Calculated properties

With LAK, we obtain for ZrNb4TaGe4 in P4/m (remark: doubtful: it includes the strain energy of another functional's geometry) a mixing energy relative to Zr5TaGe4 and Nb5TaGe4 in the P4/m structure of 5.640 meV/atom.
Calculations on Zr2Nb3TaGe4 in Pm with MS-PBEl (remark: doubtful: it includes the strain energy of another functional's geometry) yield a mixing energy relative to Zr5TaGe4 and Nb5TaGe4 in the P4/m structure of -6.275 meV/atom.